A surface Al atom (bonded to 5 O, and to O of the adsorbate; 1.9 Å below the adsorbate-free surface's top heavy atom) beside intact adsorbed benzaldehyde on non-crystalline Al2O3 carrying 7.2 OH per nm² of surface (surface concentration Γ = 0.90 nm⁻²) was studied in r2SCAN+rVV10 (remark: one small patch, and a learned potential made the glass; the surface is metastable, as it has a lower form), where its shortest bond length Al-O equals 1.82 Å, its longest bond length Al-O equals 2.13 Å and its bond length Al-O (to the adsorbate) equals 2.00 Å.